Computed values

Formula; Case; Functional; Remark; Vertical displacement from the sheet midplane, upward positive [Å]
single Sr atom on freestanding 1T-HfSe₂ monolayer with one Se vacancy in the top Se layer; binding site reached from above the sheet; r2SCAN+rVV10; this method missed its lab check; 2.79